SiH3SiH2SiH2 surface species on NiSi(010) with Ni and Si in the outermost layer (axis lengths b < a < c)
functional: r²SCAN+rVV10//rev-vdW-DF2
remark: the same calculation in rev-vdW-DF2 missed its lab check; an adsorbate has partly split
formation energy relative to SiH4(g) and H2(g): -2.33 eV

CHCCHCCH on Ir(100)
functional: rev-vdW-DF2
remark: this method missed its lab check
formation energy relative to CH4(g) and H2(g): 4.13 eV

interstitial O near the interface of SiO2 on Si(001), 1.3 Å into the Si from interface 1, bonded to 2 Si at charge 0, Fermi level at the VBM of Si, against O2 molecules
functional: DFT (r2SCAN)
remark: one site in one model; the defect moves or rebonds away from this site; not checked against measurements
defect formation energy in charge state 0: -4.18 eV

NH/Ru(10-15) with 8.9 NH nm⁻² preadsorbed, 1.35 nm² cell
functional: RPBE//rev-vdW-DF2
remark: the same calculation in rev-vdW-DF2 missed its lab check on clean surfaces; the layer rearranges into a higher form than its reference, and a lower one may exist
formation energy relative to NH3(g) and H2(g): 1.35 eV
shift in adsorption energy vs. the clean surface (positive if weaker): 1.56 eV

Zr_Si near the o-Hf0.5Zr0.5O2(100)/a-SiO2 interface, 2.0 Å into the amorphous SiO2 from interface 1, at a site bonded to 4 O, Fermi level at the VBM of orthorhombic Hf0.5Zr0.5O2, against hcp Zr and Si
functional: hybrid DFT (HSE06)
remark: one site in one model; a hybrid's energy for a metal is a doubtful reference; not checked against measurements
defect formation energy in charge state 0: -1.11 eV

atomic H adsorbed on Mo(321) precovered with 2.4 (Cp) per nm², 1.67 nm² cell
functional: rev-vdW-DF2
remark: this method missed its lab check on clean surfaces; the layer has a lower arrangement that the search missed
formation energy relative to H2(g): -0.70 eV

AlHI adsorbed on θ-CuAl2(101) (Al/Cu-terminated)
functional: optB88-vdW//rev-vdW-DF2
remark: the same calculation in rev-vdW-DF2 missed its lab check
energy of formation from Al(s) and HI(g): -1.70 eV

interstitial-type O defect near the boundary of non-crystalline HfO2 on non-crystalline InGaZnO4, 1.6 Å into the amorphous InGaZnO4 from interface 1, bonded to 1 In + 1 O + 1 Zn at charge 0, bonded to 1 Hf + 1 In + 1 Zn at charge -2, Fermi level at the VBM of amorphous InGaZnO4, against O2 molecules
functional: DFT (r2SCAN)
remark: one site in one model; not checked against measurements
defect formation energy in charge state 0: 0.59 eV
defect formation energy in charge state -1: 1.96 eV

one water molecule incorporated either molecularly or dissociatively (two OH) in amorphous GaZnO of composition Ga:Zn = 1:1, mean over sites beside voids, Fermi level at the conduction band minimum, against water vapour
functional: hybrid DFT (HSE06)
remark: a learned potential made the glass; not checked against measurements, and a related check on crystals missed; without dispersion
formation enthalpy, charge 0, dissociated into two hydroxyls: -0.69 eV
formation energy of the undissociated molecule at charge 0: -0.34 eV

near-interface O vacancy in polar-face SiO2/4H-SiC interface model 3, 0.8 Å into the amorphous SiO2 from interface 1, the Si face, (0001), of 4H-SiC against SiO2, at a site bonded to 2 Si, Fermi level at the VBM of 4H-SiC, against O2 molecules
functional: DFT (r2SCAN)
remark: one site in one model; not checked against measurements
defect formation energy in charge state +2: 5.84 eV
defect formation energy in charge state +1: 6.00 eV
defect formation energy in charge state 0: 4.61 eV

Rh(CH3C(O)CHC(CH2)O)(acac)2 adsorbed on Rh(100), acac: acetylacetonate
functional: RPBE//rev-vdW-DF2
remark: the same calculation in rev-vdW-DF2 missed its lab check
E_f (vs. Rh(s), CH4(g), H2O(g), H2(g)): 20.29 eV

F on O's site in amorphous In-Zn oxide (In:Zn = 2:1), at an O site originally bonded to In at 2.05 Å, In at 2.11 Å, In at 2.13 Å, Fermi level at the conduction band minimum, against ½F2 and ½O2
functional: DD-PBE0
remark: a learned potential made the glass; not checked against measurements; one site in one model; includes a lasting rearrangement of the glass
formation energy in charge state +1: -1.05 eV